Simulation summary

Calculations on H₂O₂ + SiH₂(OH)₂ → H₂O + SiH(OH)₃ (in water) (undissociated molecules at 1 mol/L in pure water, no explicit solvent) with LC-ωPBE-D3(BJ)/SMD//B3LYP-D4 (remark: checked against only a few measurements) yield a Gibbs energy of reaction at 25 °C of -449.0 kJ/mol.
Calculations on CH₃CH₂OH* dissociation to CH₂CH₂OH* + H* on CO/Ir(111) with 7.8 CO species/nm² (1.03 nm² cell) with r2SCAN+rVV10//rev-vdW-DF2 (remark: not checked against measurements; the layer rearranges into a higher form than its reference, and a lower one may exist) yield a reaction energy (each species adsorbed separately) of 0.22 eV.
With ωB97M-V//r2SCAN+rVV10, we obtain for the reaction GeH4(g) + Cl* → GeH3* + HCl(g) (exchange with a surface group; the two bonds swap partners) at a surface Sn atom next to Ge on Cl-covered Ge(001)-2×1 (2.56 nm² cell) (remark: not checked against measurements) an adsorption energy before reaction (negative if bound) of -0.24 eV, a reaction energy (from the separated reactants to the separated products) of -0.05 eV, a reaction energy (from the separated reactants to the adsorbed products, before desorption) of -0.18 eV and a desorption energy of the gaseous product of 0.14 eV.
With rev-vdW-DF2, we obtain for the band of the rock of CH3 bonded to C (mixed with the Si-O stretch of O bonded to Al and Si; the 2nd highest in wavenumber of 5 such; 3 modes per cell) at the reacting site after the step O-SiMe3* + [AlMe2(OiPr)]2 → O-Al2Me3(OiPr)2* + SiMe4 (earlier: SiMe3(NMe2) binds at O-H and loses NMe2 as HNMe2) on low-cristobalite SiO₂(101) (single-silanol coverage: 4.9 nm⁻²) (1.6 nm² cell) (remark: such values missed their lab check in r2SCAN+rVV10; the product may have lower forms) a harmonic wavenumber (intensity-weighted mean) of 1098 cm-1.